With DFT-PBEsol, we obtain for PtCu2 in P-3m1 an enthalpy of formation of -0.09 eV per atom.

With DFT-PBEsol, we obtain for Al2PSb in P4/mmm a cell length a of 3.835 angstrom, a lattice constant c of 5.383 angstrom, a mass density of 4.335 g/cm^3, an average nearest-neighbor distance of 2.692 angstrom, a shortest center-to-vertex distance in the Al coordination polyhedron of 2.692 angstrom and a longest center-to-vertex distance in the Al coordination polyhedron of 2.712 angstrom.

Calculations on TaNbC2 in R-3m (+2.25% uniaxial strain along [0001], other dimensions held) with MACE-MPA-0 (machine-learned potential) yield an E_strain of 9.782 meV atom⁻¹ and a σ (uniaxial, tension positive) of 12.07 GPa.

With DFT-r2SCAN, we obtain for WSnO4 in Pnna (+2.4% biaxial strain in the (010) plane, other dimensions held) (remark: doubtful) a mh* (harmonic average over directions) of 2.846 m_e.

Calculations on α-Sn2P2O7 in P21/c with DFT-PBEsol yield a shortest center-to-vertex distance in the Sn coordination polyhedron of 2.121 angstrom and a longest center-to-vertex distance in the Sn coordination polyhedron of 2.250 angstrom.

When SrHfO3 (perovskite) is measured, the density is 7.74 g/cm³ (from unit-cell volume). Calculations on tetragonal SrHfO3 in I4/mcm with DFT-PBE yield a cell length a of 5.790 angstrom, a lattice constant c of 8.349 angstrom, a mass density of 7.455 g/cm^3 and an average nearest-neighbor distance of 2.199 angstrom.

Calculations on Ca2CdGe in Fmmm with MS2 (remark: doubtful: it includes the strain energy of another functional's geometry) yield an enthalpy of formation of -0.43 eV per atom.

Calculations on Li4SrP2 in R-3m with DFT (LDA) yield a volume per atom of 16.8 Å³/atom.